Computed values

r2SCAN meta-GGA predicts that CoBe₄Si in P6̄m2 has a formation enthalpy of -0.09 eV atom⁻¹.
HSE06 hybrid DFT gives ZnAuF₇ in Imma a calculated E_g (direct) of 3.30 eV and a calculated band gap with SOC of 3.26 eV.
r2SCAN meta-GGA gives Li₁₃Zn₁₁N₁₂ in P1 a mass per unit volume of 4.74 g/cm³, a formation energy ΔE_cp relative to the most competing phases of 11 meV atom⁻¹, a cohesive energy of the solid of 3.00 eV atom⁻¹ and a DOS at the Fermi level of 0.16 per eV per atom.
r2SCAN meta-GGA predicts that BaOs2B2 in Fddd has a mass per unit volume of 11.09 g/cm³, a cohesive energy of the solid of 6.26 eV atom⁻¹ and a DOS at the Fermi level of 0.517 per eV per atom.